Simulation summary

DFT (r2SCAN) predicts that Cu dissolved in MoP in P$\bar{6}$m2, #187 (chemical-potential range limited by precipitation of the pure elements or by vacancies forming spontaneously, without other compounds as competing phases) (remark: this method missed its lab check) has an equilibrium activation energy for diffusion by the P vacancy mechanism, relative to its most stable site (Mo-rich limit) of 3.73 eV and an equilibrium activation energy Q for diffusion via P vacancies in the P-rich limit, measured from its lowest-energy site of 6.82 eV.